DFT results

compound & case & functional & remark & A$_{iso}$(¹⁷O) [MHz] & principal ¹⁷O HFCC (smallest in magnitude) [MHz] & intermediate-magnitude principal value of the ¹⁷O hyperfine tensor [MHz] & ¹⁷O hyperfine coupling A$_{zz}$ (largest-magnitude principal value) [MHz] \\
\hline
amorphous Ga-Zn oxide (Ga:Zn = 1:1) & O atom (neighbours Ga at 1.79 Å (which has 3 O), Zn at 1.89 Å (4 O), Zn at 1.91 Å (5 O); 2.78 Å from the defect) at an O vacancy (charge +1; the missing O was bonded to 2 Ga and 1 Zn; nearest metals Ga at 1.7 Å, Ga at 1.9 Å, Zn at 2.6 Å, Zn at 2.8 Å and Ga at 3.3 Å) & r²SCAN & not checked against measurements; a learned potential made the glass; it may ionize in a larger cell; this form is never the stable one in HSE06 & -44.9 & -35.4 & -35.7 & -63.5 \\